Simulation summary

## AgMg2InSe4 (Cm), nitrogen-for-selenium substitution (N_Se), on the 2a site, fractional coordinates 0.19, 0, 0.2
r2SCAN+rVV10 with HSE06 band edges results
E(−1/0) - E_VBM: 0.12 eV
E_CBM - E(−1/0): 1.04 eV

## NdCuS2 (P21/c), nitrogen-for-sulfur substitution (N_S), reduced coordinates (0.09, 0.73, 0.5), position 4e
r2SCAN with HSE06 band edges results
remark: 4f levels left out
E(−1/0) - E_VBM: 0.03 eV
E_CBM - E(−1/0): 2.04 eV

## monoclinic Ba2MgSi2O7, silicon-on-magnesium antisite defect (Si_Mg)
r2SCAN with HSE06 band edges results
E(0/+2) - E_VBM: 4.81 eV
E_CBM - E(0/+2): 1.44 eV

## wurtzite ZnS (P63mc), phosphorus-for-sulfur substitution (P_S)
DFT-HSE06 results
E(+1/+2) - E_VBM: 0.02 eV
E_CBM - E(+1/+2): 3.42 eV
E(0/+1) - E_VBM: 0.41 eV
E_CBM - E(0/+1): 3.02 eV
E(−1/0) - E_VBM: 0.89 eV
E_CBM - E(−1/0): 2.55 eV
observed: ZnS (phase not stated): defect level above the valence band 0.55 eV (for P, acceptor)